Compound & Case & Theory & Remark & Result \\
\hline
Rh–ring bond cleavage in adsorbed Rh(cyclo[C(CHCH3)CHCHCHCH]) on Rh(211), giving Rh* and cyclo[C(CHCH3)CHCHCHCH]* & - & harmonic transition-state theory on optB88-vdW//rev-vdW-DF2 & the same calculation in rev-vdW-DF2 missed its lab check on barriers; an adsorbate's ring lies on the surface, and has nearly left its metal; close to its periodic image, so may depend on the cell's size & log10 of the forward rate constant in s⁻¹ (200 °C) 8.3; log10 of the forward rate constant in s⁻¹ (300 °C) 9.1; log10 of the forward rate constant in s⁻¹ (400 °C) 9.7 \\
reaction Ru(C6H6)(chd)* + O* → Ru(cyclo[CCHCHCHCHCH])(chd)* + OH* on Ru(10-15) precovered with 5.9 O per nm² & 1.69 nm² cell, chd: 1,3-cyclohexadiene & harmonic transition-state theory on optB88-vdW//rev-vdW-DF2 & the same calculation in rev-vdW-DF2 missed its lab check on clean surfaces' barriers; the layer rearranges into a higher form than its reference, and a lower one may exist; an adsorbate's ring lies on the surface, and has nearly left its metal; the search may have missed a lower arrangement of the layer; may be too fast, as any rise to the separated fragments isn't counted & log10 of the forward rate constant in s⁻¹ (200 °C, per site at unit coverages) 0.4; log10 of the forward rate constant in s⁻¹ (300 °C, per site at unit coverages) 2.6; log10 of the forward rate constant in s⁻¹ (400 °C, per site at unit coverages) 4.2 \\